DFT results

Within Stillinger-Weber (force field), Hg2SSe (P-4m2) (+0.5% biaxial strain in the (001) plane) is found to have a frequency of the lowest Γ-point optical mode (negative values denote imaginary frequencies) of 69.80 cm-1.

Within SevenNet-l3i5 (machine-learned potential), Ce2SnO6 (P-3m1) (remark: without LO-TO splitting) is found to have a highest optical phonon frequency at Γ of 493 cm-1.